First-principles data

When Zr3TlC2Sb (P3m1) is calculated with r2SCAN, the formation energy from the elements is -0.7 eV atom⁻¹. When the Mn-Fe-Os compound MnFeOs₂ (Ama2) is calculated with r2SCAN, the formation energy from the elements is 0.0 eV atom⁻¹. When Hf₄SiC₂ (Cmcm) is calculated with r2SCAN, the formation energy from the elements is -0.9 eV atom⁻¹. We ran HSE06 on La₃Zn₃SbAs₂O₃ (C2/m) and found that its formation energy from the elements is -1.9 eV atom⁻¹. We ran r2SCAN on the calcium iridium tantalum oxide Ca₂IrTaO₆ (P2₁/c) and found that its formation energy from the elements is -2.7 eV atom⁻¹. When the lead ruthenium oxide Pb₄Ru₄O₁₃ (Pmma) is calculated with r2SCAN, the formation energy from the elements is -1.2 eV atom⁻¹. We ran r2SCAN on Ta41Si23 (P422) and found that its formation energy from the elements is -0.6 eV atom⁻¹. We ran r2SCAN+rVV10 on Ca₄Sc₇HfZr₄AsS₂₃ (P1) and found that its formation energy from the elements is -2.1 eV atom⁻¹. We ran r2SCAN on the thallium strontium oxide TlSr₄O₅ (I4/m) and found that its formation energy from the elements is -2.5 eV atom⁻¹. We ran r2SCAN+rVV10 on Ca2N (Pa-3) and found that its formation energy from the elements is -0.6 eV atom⁻¹. We ran r2SCAN+rVV10 on B₃AsO₆ (P2₁2₁2₁) and found that its formation energy from the elements is -2.2 eV atom⁻¹. We ran r2SCAN+rVV10 on the lead zirconium titanium oxide Pb₃Zr₂TiO₁₂ (P2/c) and found that its formation energy from the elements is -2.3 eV atom⁻¹. We ran r2SCAN on the Mn-Fe-Co compound MnFeCo₆ (Amm2) and found that its formation energy from the elements is -0.1 eV atom⁻¹. When Rb7InBr4F4 (R3m) is calculated with r2SCAN, the formation energy from the elements is -2.2 eV atom⁻¹. When lanthanum tantalate (Pbca) is calculated with r2SCANh, the formation energy from the elements is -3.5 eV atom⁻¹. When geikielite (MgTiO3) (R-3) is calculated with r2SCAN+U, the formation energy from the elements is -3.3 eV atom⁻¹. When it is measured, the formation enthalpy is -1573.6 kJ/mol. When Ba₂La₂CuO₃N₂ (Immm) is calculated with r2SCAN, the formation energy from the elements is -2.0 eV atom⁻¹. When the Fe-Pd-Pt-Cd compound FePd₆Pt₄Cd (P4/mmm) is calculated with r2SCAN, the formation energy from the elements is -0.1 eV atom⁻¹. When the cesium lithium niobium oxide CsLi₁₇Nb₁₈O₃₆ (Pm) is calculated with r2SCAN, the formation energy from the elements is -2.6 eV atom⁻¹. When the Pd-Bi compound Pd₅Bi (P3̄m1) is calculated with r2SCAN, the formation energy from the elements is -0.2 eV atom⁻¹. We ran r2SCAN on LaPt3Au2 (R3m) and found that its formation energy from the elements is -0.7 eV atom⁻¹. We ran r2SCAN+rVV10 on Mg₂Cd₃TeS₄ (I4̄m2) and found that its formation energy from the elements is -1.0 eV atom⁻¹. We ran r2SCAN+rVV10 on the cesium hafnium nitride CsHf₈N₁₀ (P2₁/m) and found that its formation energy from the elements is -1.8 eV atom⁻¹. When the Sc-Sn compound Sc₃Sn (P6₃/mmc) is calculated with r2SCAN, the formation energy from the elements is -0.5 eV atom⁻¹. We ran r2SCAN+rVV10 on the sodium thallium fluoride NaTlF₄ (P4/mmm) and found that its formation energy from the elements is -2.4 eV atom⁻¹. We ran r2SCAN+U+rVV10 on copper metasilicate (P4/mbm) and found that its formation energy from the elements is -2.1 eV atom⁻¹. We ran r2SCAN+rVV10 on Cu2PtAl (I-4m2) and found that its formation energy from the elements is -0.5 eV atom⁻¹. When eta carbide (Fe₂C) is calculated with r2SCAN, the formation energy from the elements is 0.2 eV atom⁻¹. As measured, Fe2C (phase not stated) has a formation enthalpy of 4.93 kcal/mol, or 0.0713 eV/atom (298 K). We ran r2SCAN on CdZnGe₂O₆ (C2/c) and found that its formation energy from the elements is -1.7 eV atom⁻¹. When the iridium vanadium oxide IrV₃O₉ (P6₃/mmc) is calculated with r2SCAN+U, the formation energy from the elements is -2.0 eV atom⁻¹. We ran r2SCAN+rVV10 on Cu₂HgSnTe₂S₂ (C2) and found that its formation energy from the elements is -0.3 eV atom⁻¹. We ran r2SCAN+U on Na₇Pr₁₆MnRu₇SiO₄₈ (P1̄) and found that its formation energy from the elements is -2.6 eV atom⁻¹.